First-principles data

compound & space group & case & theory & remark & result \\
\hline
antipolar orthorhombic (Pbca) Hf0.5Zr0.5O2 with S on 3.12% of the anion sites & - & stress-free, one quasi-random Hf16Zr16O62S2 cell & HSE06 on r²SCAN+rVV10 geometries & not checked against measurements & energy relative to the polar Pca21 phase -19.0 meV per formula unit \\
β-Si3N4(0001) with 6.0 OH and 6.0 NH per nm² & - & acetylacetone (enol) adsorbed, 1.50 nm² cell, gas at 10 Pa & transition-state theory on rev-vdW-DF2//r²SCAN+rVV10 & not checked against measurements; the slab has a lower form & log10 of the equilibrium fractional coverage by the intact molecule, ignoring reactions (250 °C) -7.2 \\
C$_2$H$_4$ on Al/Ni-terminated NiAl(110) & - & - & optB88-vdW//rev-vdW-DF2 & the same calculation in rev-vdW-DF2 missed its lab check on binding energies & harmonic free energy of adsorption at 10 Pa (200 °C) 0.73 eV; harmonic free energy of adsorption at 10 Pa (300 °C) 0.96 eV; harmonic free energy of adsorption at 10 Pa (400 °C) 1.19 eV \\
W:HfO$_2$, monoclinic P21/c, with W on 12.5% and compensating vacancies on 6.25% of the cation sites & - & stress-free, one quasi-random Hf26W4O64 cell & r²SCAN+rVV10 & not checked against measurements & shortest edge of the pseudocubic cell 5.084 Å; middle edge of the pseudocubic cell 5.148 Å; longest edge of the pseudocubic cell 5.267 Å \\
amorphous phase of In-Ga-Zn-O with 4:2:3 cation stoichiometry & - & Zn atom (bonded to 5 O; to 4 O without the defect; 3.79 Å from the defect) at an O vacancy holding one H (charge -1; as H on metal; the missing O was bonded to 1 In, 1 Ga and 1 Zn; nearest metals Zn at 1.8 Å, In at 1.8 Å, In at 2.8 Å, In at 2.9 Å and Ga at 3.1 Å) & r2SCAN & not checked against measurements; a learned potential made the glass; metals trap two of the electrons, and in HSE06 such forms are almost never as stable as charge +1; without the cell's charged background, about 0.2 eV higher per unit of positive charge; with the core hole its sign may differ & initial-state Zn 1s binding-energy shift (relative to its element's mean in the defect-free film) -0.14 eV; initial-state Zn 1s binding-energy shift (relative to the same atom without the defect) -0.45 eV \\
dissociative attachment process e + SeH(SiH$_3$) → H⁻ + Se(SiH$_3$) in the gas phase & - & - & r²SCAN-D4//ωB97X-D3(BJ) & not checked against measurements & thermochemical threshold energy at 0 K 2.53 eV \\
perovskite CaHfO3 & - & (111) film at -2% biaxial strain, space group P21/c & HSE06 on r²SCAN+rVV10 geometries & not checked against measurements & computed band gap 6.11 eV \\
adsorbed H$_2$S on Si(111):F with every surface Si site bearing one F & - & coverage 0.87 per nm², intact & r²SCAN+rVV10 & an idealized termination & deformation energy of the surface 0.13 eV; deformation energy of the adsorbate 0.00 eV; interaction energy of the deformed adsorbate and surface -0.31 eV; nonlocal dispersion term of the adsorption energy -0.14 eV; zero-point energy change on adsorption 0.06 eV; highest harmonic wavenumber of the adsorbate 2707 cm-1 \\
extra aluminum atom in compacted amorphous SiO$_2$ & - & charge +1, Fermi level at mid-gap, mean over cells' lowest sites & r²SCAN+rVV10 on r²SCAN geometries & not checked against measurements; the glass is a bond-switching model & solution energy (against bulk Al) 0.45 eV; solution energy (against a free Al atom) -3.28 eV \\
pair of neutral Ag and Sn atoms in vacuum & - & lowest electronic state found, relative to the separate atoms & scalar-relativistic PBE0 & not checked against measurements & interaction energy (1.4 Å apart) 46.14 eV; interaction energy (1.5 Å apart) 29.38 eV; interaction energy (1.6 Å apart) 18.57 eV; interaction energy (1.8 Å apart) 6.710 eV; interaction energy (2 Å apart) 1.577 eV; interaction energy (2.2 Å apart) -0.591 eV \\
Rh & Fm-3m & interstitial Rh at the 1/2⟨110⟩ 60° dislocation, Burgers vector 1/2⟨110⟩, line along ⟨110⟩, glide plane (111), one defect per 8.0 Å of line & PBEsol & - & distance of its best site from the core's centre 2.4 Å; excess Voronoi volume of its best site in the clean core 4.2 % \\
S segregated at the Σ5 (310)[001] symmetric tilt grain boundary in bcc Mo & - & one solute atom per 0.78 nm² & PBEsol & only its sign in r2SCAN was checked against measurements & Rice-Wang change in the work of separation per solute atom (negative if embrittling) (solute at its most stable site on either fracture surface) -2.28 eV \\
a-InGaZnO$_4$ obtained at a quenching rate of 3 K ps⁻¹ & - & O atom (bonded to 2 In, 1 Ga and 1 Zn; 2.84 Å from the defect) at an O vacancy (charge 0; the missing O was bonded to 3 In and 1 Zn; nearest metals Zn at 1.7 Å, In at 1.8 Å, In at 2.6 Å, In at 3.1 Å and In at 3.3 Å) & r2SCAN & not checked against measurements; a learned potential made the glass; with the core hole its sign may differ & initial-state O 1s binding-energy shift (relative to its element's mean in the defect-free film) 0.02 eV; initial-state O 1s binding-energy shift (relative to the same atom without the defect) -0.07 eV \\
arsenic dangling bond backed by two gallium atoms in the vicinity of the interface of Al$_2$O$_3$ with arsenic-terminated GaAs(001) & - & 0.7 Å into the GaAs from interface 1, the upper As-terminated (001) face of GaAs against Al2O3, total charge 0, reaction: among the atoms of As• + HF, a step that breaks As-As, O-Al and F-H and forms As-H, As-As and Al-F & r2SCAN & one path at one site in one model; a more direct path may be much lower; may include a change elsewhere in the stack; the start was held apart, and is no minimum; not checked against measurements & forward barrier 0.30 eV \\
surface reaction AlHF$_2$_ads → AlF$_2$_ads + H_ads on CoAl(110), Al/Co termination & - & - & rev-vdW-DF2 & this method missed its lab check & activation barrier from the adsorbed reactant 0.02 eV; energy of the transition state relative to the gas-phase reactant -2.64 eV \\
SiO2 on the polar faces of 4H-SiC (model 3) & - & C atom (bonded to 1 H at 1.10 Å and 3 Si at 1.86 to 1.87 Å; 0.8 Å into the 4H-SiC from the interface at the C face (000-1) of 4H-SiC) in a stack & HSE06 & one small model of the interface & intrinsic-atomic-orbital (IAO) charge of C (ground state) -1.00 e \\
m-ZrO$_2$ ($\bar{1}$01) slab in vacuum (P21/c, 8 cation layers) & - & with 3 NH3 taken up on each face per 35 Å² cell & LDA on r²SCAN+rVV10 geometries & not checked against measurements; some molecules are loosely bound and turn easily; sensitive to the arrangement of H & magnitude of the difference between its faces' vacuum levels 0.40 eV \\
amorphous SiO2 with 4.1 OH per nm² & - & reaction OH* + aniline → NHPh* + H2O, 1.45 nm² cell & rev-vdW-DF2//r²SCAN+rVV10 & r2SCAN+rVV10 missed its lab check on barriers; one patch of a glass that a learned potential made; the slab has a lower form & activation barrier (from the adsorbed state) 1.72 eV; transition-state energy (relative to the separated reactants) 0.69 eV \\
atomic I adlayer on Si-terminated hexagonal MoSi$_2$(10$\bar{1}$1) & - & 1.07 nm² cell & rev-vdW-DF2 & the surface itself rearranges & work function (0.9 per nm²) 4.85 eV; mean Bader charge per adsorbate (0.9 per nm²) -0.37 e; work function (1.9 per nm²) 4.66 eV; mean Bader charge per adsorbate (1.9 per nm²) -0.38 e; work function (2.8 per nm²) 4.54 eV; mean Bader charge per adsorbate (2.8 per nm²) -0.38 e \\
removal of one hydrogen atom from an isolated PHCl molecule to leave PCl & - & - & r²SCAN-D4//ωB97X-D3(BJ) & not checked against measurements & bond dissociation energy at 0 K 2.98 eV \\
thermal ALD of Al3Ti on Al-terminated Al3Ti(110) from TiCl4, then AlH3(N(CH3)3) & - & doses: 10 Pa for 2 s then 100 Pa for 10 s, with 5 s purges & a mean-field microkinetic model on optB88-vdW//rev-vdW-DF2 (worse than guessing on published processes) & this model missed its lab check; some by-products' volatility is assumed; saturation is unsure, as dense layers rebuild the surface; the cycles deposit an excess of the co-reactant's metal, off the film's composition; the amount may depend on the film's assumed reach; the co-reactant alone keeps depositing its own metal & net Al growth per cycle (200 °C) 1.3e+07 atoms/nm²; net Ti growth per cycle (200 °C) 7.5 atoms/nm² \\
monoclinic HfO2 & P21/c & vacancy of O, on the O site with 4 Hf neighbours at a mean 2.20 Å, net spin 1 μB at charge -1 and 2 μB at charge -2 & DD-r²SCAN & the spin is unsure & transition level above valence band (-1/-2) 6.16 eV; transition level below conduction band (-1/-2) 0.42 eV \\
lone V adatom on a suspended 1H-MoS$_2$ sheet, one layer thick, with a 21.8° tilt boundary of pentagons and heptagons with S-S bonds & - & where it lands, in a periodic sheet of 120 atoms & HSE06+rVV10 on r²SCAN+rVV10 geometries & the cell has a second, opposite boundary & highest filled level relative to the vacuum (on the atom's side) -5.72 eV; lowest empty level relative to the vacuum (on the atom's side) -5.34 eV \\
a-Al$_2$O$_3$ (7.2 OH/nm²) & - & Mo(CO)6 adsorbed on a full inhibitor layer of 1-octanethiol (bound by OctSH + OH* → C8H17S* + H2O; 4.5 per nm²), 1.11 nm² cell & HSE06-D3(BJ)//r²SCAN+rVV10 & not checked against measurements; one patch of a glass that a learned potential made; the slab has a lower form & molecular adsorption energy (negative if bound) -0.44 eV \\
BCl$_2$* → BCl* + Cl* on Ru(0001) & - & - & rev-vdW-DF2 & this method missed its lab check & activation barrier from the adsorbed reactant 0.03 eV \\
Si–O bond breaking by HF(aq) in the oxide of SiGe modeled as a Si(OH)$_3$-OGe(OH)$_3$ cluster & - & 3 further explicit waters, etchant at 1 mol/L, associative path & ωB97M-V/C-PCM//B3LYP-D4 & this method missed its lab check; the change with temperature is unreliable & log10 of the Eyring rate per bond in s⁻¹ (80 °C, 1 mol/L of etchant) 3.4 \\
F on O's site in amorphous In-Ga-Zn oxide (In:Ga:Zn = 2:2:1) & - & at an O site originally bonded to Ga at 1.93 Å, In at 2.09 Å, Zn at 2.15 Å, In at 2.15 Å & r2SCAN & a learned potential made the glass; not checked against measurements; one site in one model; includes a lasting rearrangement of the glass & transition level below conduction band (+1/-1) -0.87 eV \\
amorphous phase of In-Ga-Zn-O with 3:1:1 cation stoichiometry & - & H atom (neighbours In at 1.80 Å (which has 5 O), In at 2.02 Å (4 O); nearest O at 2.56 and 2.85 Å) at an O vacancy holding one H (charge -1; as H on metal; the missing O was bonded to 3 In; nearest metals In at 1.8 Å, In at 1.9 Å, In at 2.1 Å, Ga at 3.5 Å and In at 3.7 Å) & HSE06 on r²SCAN geometries & such values missed their lab check, which had only other elements; a learned potential made the glass; it may ionize in a larger cell; metals trap two of the electrons, and in HSE06 such forms are almost never as stable as charge +1 & quadrupole coupling C_Q of ²H 0.061 MHz; field-gradient asymmetry η 0.19 \\
amorphous phase of In-Ga-Zn-O with 1:2:1 cation stoichiometry & - & O atom (bonded to 2 In and 2 Ga; 3.51 Å from the defect) at interstitial H (charge -1; as H on metal; nearest metals Zn at 1.6 Å, In at 1.9 Å, Ga at 2.8 Å, In at 2.9 Å and In at 2.9 Å) & LAK on r²SCAN geometries & such values missed their lab check; a learned potential made the glass; usually not the lowest form at this charge & quadrupole coupling C_Q of ¹⁷O 3.13 MHz \\
PH$_3$ neutral loss (W(CO)$_4$(PH$_3$)⁻ → W(CO)$_4$⁻, gas phase) & - & - & ωB97M-V//ωB97X-D3(BJ) & not checked against measurements & dissociation energy at 0 K 1.40 eV \\
aqueous complexation reaction [Mo(H$_2$O)$_6$]³⁺ + NO$_3$⁻ = [Mo(NO$_3$)(H$_2$O)$_5$]²⁺ + H$_2$O & - & ligand, in any protonation state: nitrate & PBE0-D3(BJ)/SMD//B3LYP-D4 with 12 explicit outer waters & the same calculation in ωB97M-V/SMD missed its lab check; the method's mean absolute error on like measurements is 2.2 log units & log10 of the binding constant at 25 °C 3.1 \\
pristine Cu(111) & - & surface Cu atom (bonded to 9 Cu, and to O of the adsorbate; level with the adsorbate-free surface's top heavy atom; one of 3 alike) beside intact adsorbed OH, coverage 1.14 per nm² & RPBE ΔSCF on r²SCAN+rVV10 geometries & - & core-level Cu 2p3/2 binding energy (from the Fermi level, calibrated to one measured line) 932.39 eV; core-level Cu 2p3/2 binding-energy shift (relative to the substrate's own line) -0.42 eV \\